DFT results

At the GGA-PBEsol level, the band of the O-H stretch of weakly hydrogen-bonded OH bonded to Si (the lower in wavenumber of 2 such; one mode per cell) at the reacting site after the step O-Ru(C5H5)* + HCOOH → O-Ru(O2CH)* + CpH (earlier: RuCp2 binds at O-H and loses Cp as CpH) on (101)-oriented alpha-cristobalite SiO2 with 4.9 Q3 Si-OH surface sites per nm² (1.6 nm² cell) (remark: such values missed their lab check in r2SCAN+rVV10; the product may have lower forms) shows a harmonic wavenumber of 3477 cm-1.